crystal; space group; method; remark; highest zone-center phonon [cm⁻¹]
trigonal Al6N3PAs2; P31m; HSE06 hybrid DFT; without LO-TO splitting; 664